Computed values

Within HSE06, KLuSe2 (R-3m) is found to have a formation energy of -1.91 eV/atom.
Within r2SCANh, Ba2NH (P-3m1) is found to have a formation energy of -0.67 eV/atom.
Within r2SCAN, LiYPb (P-6m2) is found to have a formation energy of -0.62 eV/atom.
Within r2SCAN+rVV10, KAsS2 (Cc) is found to have a formation energy of -0.76 eV/atom.
ordered Hf0.25Ti0.75N (Pm-3m) was studied in r2SCAN, where its formation energy equals -1.90 eV/atom.
BaTl4As2 (Cmmm) was studied in r2SCAN+rVV10, where its formation energy equals -0.42 eV/atom.
ZnC2 (P-6m2) was studied in r2SCAN+rVV10, where its formation energy equals 0.04 eV/atom.
Within PBEsol, Ti2MoAl (Fm-3m) is found to have a formation energy of -0.31 eV/atom.
Within r2SCAN+rVV10, CaGa2Te4 (P-42m) is found to have a formation energy of -0.67 eV/atom.
Within r2SCAN+rVV10, K4AgPbBi2 (Pma2) is found to have a formation energy of -0.38 eV/atom.
Within PBE0, AgAlTe2 (I-42d) is found to have a formation energy of -0.52 eV/atom.
Within r2SCAN, LiBeAs (P4/nmm) is found to have a formation energy of -0.58 eV/atom.
Within r2SCAN, NaYNi2O4 (P4/mmm) is found to have a formation energy of -1.99 eV/atom.
K2Ga2As2O7 (Imm2) was studied in r2SCAN+rVV10, where its formation energy equals -1.85 eV/atom.
Within r2SCAN, CaPaP2 (I41/amd) is found to have a formation energy of -1.43 eV/atom.
Li3Be2I7 (C2/m) was studied in r2SCAN+rVV10, where its formation energy equals -0.95 eV/atom.
LuPdAu2 (P4/mmm) was studied in r2SCAN, where its formation energy equals -0.71 eV/atom.
ThSbTe (Immm) was studied in r2SCAN+rVV10, where its formation energy equals -1.17 eV/atom.
Within r2SCAN, Li2HfSe3 (C2/m) is found to have a formation energy of -1.53 eV/atom.
NbMoTe4 (Cm) was studied in rev-vdW-DF2, where its formation energy equals -0.34 eV/atom.
Within r2SCAN+U+rVV10, Hg2MoO4 (P2/c) is found to have a formation energy of -1.23 eV/atom.
TbSc4S5 (I4/m) was studied in r2SCAN, where its formation energy equals -2.13 eV/atom.
K3Lu2Zn5Ge5 (P-6m2) was studied in r2SCAN, where its formation energy equals -0.36 eV/atom.
Within r2SCAN, SrC4O4 (P4/m) is found to have a formation energy of -1.20 eV/atom.